Calculated properties

We ran r2SCAN on ZnO (zinc oxide) (P6_3mc) (wurtzite structure, in shear on (11-22) along [11-2-3], other stresses relaxed) and found that its relative volume change at 1.4% shear strain is 0.0 %, its relative volume change at 3.5% shear strain is -0.1 %, its relative volume change at 7% shear strain is -0.3 %, its relative volume change at 10.5% shear strain is -0.7 %, its relative volume change at 14% shear strain is -1.3 % and its relative volume change at 15.9% shear strain is -1.7 %.

When the reaction Ni(acac)* → Ni(CH3C(O)CHC(CH2)O)* + H* on Ni/Si-terminated NiSi(010) (axes b < a < c) (acac: acetylacetonate) is calculated with harmonic transition-state theory on RPBE//rev-vdW-DF2, the log10 of the forward rate constant in s⁻¹ at 200 °C is 7.2, the log10 of the forward rate constant in s⁻¹ at 300 °C is 8.4, the log10 of the forward rate constant in s⁻¹ at 400 °C is 9.2 and the 300 °C reverse rate constant per site at unit coverages, log10(k/s⁻¹) is 3.4.

We ran r2SCAN on niobium diffusion by exchange with a vacancy in Al3Sc (scandium trialuminide) (Pm-3m) (on Al's site, paired with a vacancy of Al) (remark: this method missed its lab check; sensitive to the numerical settings) and found that its diffusion activation energy at constant vacancy concentration is 1.25 eV.

We ran transition-state theory on r2SCAN+rVV10 with PBEsol's prefactor on a single Cu adatom at an Mn-substituted close-packed step of Cu(100), with every second edge atom replaced by Mn (remark: this method missed its lab check on barriers; the added element's arrangement is assumed; the prefactor is assumed, and may be tenfold off) and found that its exchange rate per path for step descent at 25 °C is 87000 s⁻¹, its exchange rate per path for step descent at 100 °C is 3e+06 s⁻¹, its exchange rate per path for step descent at 250 °C is 1.7e+08 s⁻¹ and its exchange rate per path for step descent at 400 °C is 1.5e+09 s⁻¹.

When the gas-phase dissociative ionization e⁻ + P(O)H → PO + H⁺ + 2 e⁻ is calculated with B2GP-PLYP-D3(BJ)//ωB97X-D3(BJ) (remark: not checked against measurements), the thermochemical threshold E_th(0 K) is 16.26 eV.

We ran PW6B95-D3(BJ)//ωB97X-D3(BJ) on the entrance-channel complex of the gas-phase WOF4 + Zn(C2H5)2 → WO(C2H5)F3 + Zn(C2H5)F exchange reaction (singlet) (remark: not checked against measurements) and found that its H_rel (298 K, separated reactants as zero) is -31.8 kJ/mol.

When an In atom (bonded to 5 O and 1 H; to 6 O without the defect; 1.96 Å from the defect) at an O vacancy holding two H (charge +2; as one H on metal and a hydroxyl; the missing O was bonded to 3 In and 1 Ga; nearest metals In at 2.1 Å, Ga at 2.1 Å, In at 2.4 Å, In at 2.6 Å and In at 3.3 Å) in amorphous ternary oxide containing indium and gallium in a mole ratio of 2 to 1 is calculated with LAK on r2SCAN geometries (remark: such values missed their lab check, which had only other elements; a learned potential made the glass; the sign means little, as η is near 1), the C_Q (e²qQ/h) of ¹¹⁵In is 135 MHz.

We ran rev-vdW-DF2//r2SCAN+rVV10 on the reaction GeH2(g) → GeH2* (addition to dangling bonds; the Ge atom bridges the two sites) at the two atoms of one dimer (bare Ge and bare Ge) on bare germanium (001) wafer surface, 2×1 reconstructed (2.56 nm² cell) (remark: not checked against measurements) and found that its energy of the product relative to the separated reactants is -2.04 eV.

We ran r2SCAN-D4//ωB97X-D3(BJ) on the gas-phase ion-pair dissociation e⁻ + CF2ClI → CF2I⁺ + Cl⁻ + e⁻ (remark: not checked against measurements) and found that its thermochemical threshold E_th(0 K) is 7.83 eV.

We ran PBEsol on rescaled r2SCAN geometries on a self-supporting film (orientation (101), thickness 0.59 nm) of MoSi2 (molybdenum disilicide) (I4/mmm) (6 atomic layers, both faces Si-terminated and cut 0.99 Å above the next Mo layer, 300 K, current along [1-1-1]) (remark: not checked against measurements) and found that its width-normalised Sharvin conductance G_Sh/W is 4.53 G₀/nm, its ballistic electrical conductance divided by cross-section area is 0.593 ×10¹⁵ S/m², its ratio of ballistic conductance per cross-sectional area to that of the bulk is 3.81 and its conductivity ratio σ/σ_bulk assuming equal, constant relaxation times is 2.30.

We ran unimolecular rate theory on CCSD(T)//PBE0-D3(BJ) on gaseous TiI4 (10 Pa in 100 Pa of N2) (remark: the same calculation in ωB97M-V missed its lab check on main-group rates) and found that its log10 of an upper bound on the total one-step unimolecular decomposition rate in s⁻¹ at 100 °C is -18.2, its log10 of an upper bound on the total one-step unimolecular decomposition rate in s⁻¹ at 200 °C is -11.4, its log10 of an upper bound on the total one-step unimolecular decomposition rate in s⁻¹ at 300 °C is -7.2, its log10 of an upper bound on the total one-step unimolecular decomposition rate in s⁻¹ at 400 °C is -4.3 and its temperature giving an upper bound of 0.01 s⁻¹ on the total first-order rate constant for one-step unimolecular decomposition is 515 °C.

We ran rev-vdW-DF2 on NH2NH adsorbed on the Rh(211) surface and found that its minimum adsorbate–surface N–Rh distance is 2.08 Å, its adsorbate N–H bond length is 1.03 Å and its N-N bond length of the adsorbed species is 1.45 Å.

We ran r2SCAN on an O atom (bonded to 1 In and 2 Ga; 3.40 Å from the defect) at an O vacancy (charge +2; the missing O was bonded to 2 Ga and 1 Zn; nearest metals Ga at 2.5 Å, Ga at 2.9 Å, Zn at 3.0 Å, Ga at 3.6 Å and In at 3.8 Å) in low-density amorphous InGaZnO4 (4.75 g/cm³) (remark: such values missed their lab check; a learned potential made the glass) and found that its ¹⁷O quadrupolar coupling constant C_Q is 4.25 MHz and its EFG tensor asymmetry is 0.64.

We ran r2SCAN on the O atom (of those within 4 Å) whose 1s level changes most at an O vacancy holding one H (charge +1) in amorphous oxide with a metal composition of In:Ga:Zn = 3:2:1 (remark: such values missed their lab check; a learned potential made the glass; some sites include a lasting rearrangement of the glass) and found that its ¹⁷O C_Q magnitude (mean of 6 sites) is 3.92 MHz, its minimum magnitude of the ¹⁷O quadrupolar coupling constant C_Q over 6 sites is 0.93 MHz, its maximum magnitude of the ¹⁷O quadrupolar coupling constant C_Q over 6 sites is 5.80 MHz and its 1σ variation over 6 sites in the unsigned ¹⁷O NMR quadrupolar coupling C_Q is 2.11 MHz.

We ran PBEsol on rescaled r2SCAN geometries on a self-supporting film (orientation (001), thickness 1.7 nm) of TiSi2 (titanium disilicide) (Fddd) (with a the shortest axis and c the longest, 8 atomic layers, with 5.1 O atoms/nm² adsorbed in an ordered layer on the top face, 300 K, current along [100]) (remark: not checked against measurements) and found that its ballistic conductance per width G/W at -0.2 eV relative to the Fermi level is 12.2 G₀/nm, its ballistic conductance per width G/W at -0.1 eV relative to the Fermi level is 11.8 G₀/nm, its ballistic conductance per width G/W at +0.1 eV relative to the Fermi level is 10.4 G₀/nm and its ballistic conductance per width G/W at +0.2 eV relative to the Fermi level is 10.9 G₀/nm.

We ran r2SCAN ΔSCF on r2SCAN+rVV10 geometries on an O atom (bonded to Ru, and to Al and 2 Ru of the surface; one of 4 alike) of intact adsorbed RuO4 on clean RuAl(110) slab (coverage 1.00 per nm²) (remark: not checked against measurements; partly dissociated, with a bond stretched by over 18%; at best metastable, as a reacted form is lower) and found that its chemical shift of the oxygen 1s binding energy relative to oxygen bonded to ruthenium in RuO4 vapour, corrected by adding the work function of the adsorbate-free surface is -4.47 eV, its O 1s BE shift, initial-state part (adsorbate-free surface WF added, reference: O bonded to Ru in gas-phase RuO4) is -1.25 eV and its final-state relaxation contribution to the O 1s chemical shift from oxygen bonded to ruthenium in the free RuO4 molecule, vacuum-referenced by adding the adsorbate-free surface's work function is -3.22 eV.

We ran optB88-vdW//rev-vdW-DF2 on the reaction SiF2CH3* → SiFCH3* + F* on Si-terminated NiSi2(111) (remark: the same calculation in rev-vdW-DF2 missed its lab check) and found that its E_TS − E_IS, with the adsorbed reactant as initial state is 0.99 eV.

We ran transition-state theory with Eckart tunneling on PW6B95-D3(BJ)//ωB97X-D3(BJ) on the gas-phase reaction WCl5 + Si(NH2)4 → W(NH2)Cl4 + SiCl(NH2)3 (second reactant: a molecular model of an amino group; surface modeled: silicon nitride) (remark: not checked against measurements; another of the model's groups binds in the highest saddle, which may lie too low; overstated, as the saddle lies below the reactants; strong spin-orbit coupling is left out) and found that its log₁₀ of the second-order rate constant (cm³ molecule⁻¹ s⁻¹) in the infinite-pressure limit at 100 °C is -12.8, its log₁₀ of the second-order rate constant (cm³ molecule⁻¹ s⁻¹) in the infinite-pressure limit at 200 °C is -13.6, its log₁₀ of the second-order rate constant (cm³ molecule⁻¹ s⁻¹) in the infinite-pressure limit at 300 °C is -14.1 and its log₁₀ of the second-order rate constant (cm³ molecule⁻¹ s⁻¹) in the infinite-pressure limit at 400 °C is -14.5.

When the reaction O-InMe2* + O3 → O-InMe(OOOMe)* (oxidant's insertion; following O-H* + InMe3 → O-InMe2* + CH4; the grafted In is bonded to one O and one OH of the surface) on α-cristobalite SiO2(101) with 4.9 single Si-OH groups per nm² (1.63 nm² cell) is calculated with transition-state theory on r2SCAN+rVV10 (remark: not checked against measurements; one determinant describes ozone poorly; the surface has already gained unpaired spins), the log k (base 10, s⁻¹) referenced to the adsorbed state, T = 100 °C is 12.0 and the log k (base 10, s⁻¹) referenced to the adsorbed state, T = 400 °C is 12.2.

We ran transition-state theory on optB88-vdW//r2SCAN+rVV10 on the reaction RuO4 → RuO3* + O* at a full inhibitor layer of pyridine (bound by pyridine → C5H4N* + ½ H2; 4.5 per nm²) on bare TiN(100) (1.78 nm² cell, gas at 10 Pa) (remark: not checked against measurements; from a constrained structure, not a true saddle; its electronic state is in doubt; other bonds change too; with estimated vibrations) and found that its log10 of the reverse rate constant in s⁻¹ at 250 °C is -3.6.

When the reaction O-H* + HfCp(NMe2)3 → O-Hf(C5H5)(NMe2)2* + HNMe2 (HfCp(NMe2)3 = (cyclopentadienyl)tris(dimethylamido)hafnium) at a full inhibitor layer of trimethoxy(propyl)silane (bound by Si(nPr)(OMe)3 + H* → SiC5H13O2* + CH4O; 2.5 per nm²) on amorphous HfO2 with 6.7 OH per 100 Å² of surface (1.19 nm² cell, gas at 10 Pa) is calculated with transition-state theory on HSE06-D3(BJ)//r2SCAN+rVV10 (remark: not checked against measurements; from a constrained structure, not a true saddle; one patch of a glass that a learned potential made; with estimated vibrations), the log10 of the forward rate constant from the adsorbed state (s⁻¹) at 250 °C is -32.9.

We ran DD-PBE0 on O-site vacancy in amorphous quaternary In–Ga–Zn–O, In:Ga:Zn = 1:3:6 (154-atom sample no. 8, Fermi level at the conduction band minimum, against ½O2) (remark: a learned potential made the glass; not checked against measurements) and found that its formation energy of the most stable site plus percolation barrier for migration, charge +2 is 4.65 eV.

We ran rev-vdW-DF2 on the elementary step MoF5* → MoF4* + F* on B-covered Mo(110) with 23.2 preadsorbed B atoms per nm² (1.12 nm² cell) (remark: this method missed its lab check on clean surfaces' barriers; an adsorbed state may be short-lived; a ligand has nearly left the adsorbed molecule; the saddle has no imaginary mode on a rigid slab) and found that its reverse barrier referenced to the products adsorbed separately is 1.37 eV.

We ran r2SCAN+rVV10 on Ce-doped m-ZrO2 (P21/c), 6.25 cat% Ce (clamped to the polar phase's (001) plane at +3% biaxial strain, in its own lowest orientation, one quasi-random Zr30Ce2O64 cell) and found that its mean BEC of Ce is 5.49 e, its mean BEC of Zr is 5.32 e and its mean BEC of O is -2.66 e.

We ran LDA on perovskite (SrTiO3)_4 containing 1 Sr-site La and 1 Ti-site Al (lowest arrangement found, (001) film at +3% biaxial strain, space group P1, pseudocubic axes a ≤ b, single domain at 0 K and fixed strain) (remark: the same calculation in r2SCAN+rVV10 missed its lab check; for one orientation of the dopants; the cell is polar, so this may be a frozen ferroelectric's response; omits the quantum motion that keeps real SrTiO3 non-polar) and found that its secant permittivity along the film normal between ±1 MV/cm is 43.5, its field-induced polarization perpendicular to the film at 1 MV/cm, for the stiffer field polarity is 3.74 μC/cm2 and its out-of-plane energy storage density at 1 MV/cm (stiffer polarity) is 1.87 J/cm³.

We ran RPBE on the vacancy-mediated jump of one Sn solute atom into an adjacent vacant Ag site in Ag (silver) (Fm-3m) (2.9 Å jump with fractional vector 0, 0.5, 0.5) (remark: not checked against measurements) and found that its forward hop barrier is 0.40 eV.

When polar orthorhombic Hf0.5Zr0.5O2 with Ge substituting for 6.25% of the cations ((111) film at 0% biaxial strain, one quasi-random Hf15Zr15Ge2O64 cell) is calculated with r2SCAN+rVV10, the effective coordination number (ECN) of Ge is 5.6, the mean Ge bond length is 1.920 Å, the effective coordination number (ECN) of Hf is 6.5, the mean Hf bond length is 2.118 Å, the effective coordination number (ECN) of Zr is 6.6 and the mean Zr bond length is 2.137 Å.

When a nitrogen–silicon divacancy (V_N–V_Si) in β-silicon nitride (on the N site with 3 Si neighbours at a mean 1.74 Å, net spin 1 μB at charge 0 and 0 μB at charge -1, in a metastable form at charge 0) is calculated with HISS (remark: such barriers missed their lab check, and real ones can be far lower), the classical thermal barrier for hole capture from the 1D configuration-coordinate model, starting charge state -1 is 0.19 eV and the Marcus activation energy for hole capture by the defect in charge state -1 is 0.15 eV.

When an isolated pair of neutral He and Au atoms (lowest electronic state found, relative to the separate atoms) is calculated with scalar-relativistic ωB97M-V (remark: not checked against measurements), the energy relative to the separated atoms at R = 0.8 Å is 52.27 eV, the energy relative to the separated atoms at R = 0.9 Å is 32.13 eV, the energy relative to the separated atoms at R = 1 Å is 19.94 eV, the energy relative to the separated atoms at R = 1.1 Å is 12.48 eV, the energy relative to the separated atoms at R = 1.2 Å is 7.908 eV and the energy relative to the separated atoms at R = 1.3 Å is 5.108 eV.

We ran ωB97X-D3(BJ) on the prereaction complex for gas-phase formation of Ni(SiH2Cl)Cl(CO)3 from Ni(CO)3 and SiH2Cl2 by oxidative addition (OA) (singlet) and found that its S − S(separated reactants) at 298 K and 1 bar is -154.5 J/(mol K), its nickel–hydrogen interatomic distance for the additional bond joining the reactants is 1.54 Å, its Mayer bond order of the additional Ni–H bond between the two reactants is 0.41 and its Σq_Hirshfeld (atoms of reactant 1) is 0.08 e.

When t-ZrO2 (P42/nmc) (clamped to the polar phase's (111) plane at +2% biaxial strain, in its own lowest orientation) is calculated with PBEsol (remark: not checked against measurements), the shortest cell edge in the pseudocubic setting is 5.103 Å, the middle pseudocubic lattice parameter is 5.103 Å and the maximum pseudocubic lattice parameter is 5.227 Å.

When the gas-phase reaction [Lu(NH2)3]2 → 2 Lu(NH2)3 is calculated with CCSD(T)//PBE0-D3(BJ) (remark: not checked against measurements), the ΔH_298K of dissociation is 296.3 kJ/mol.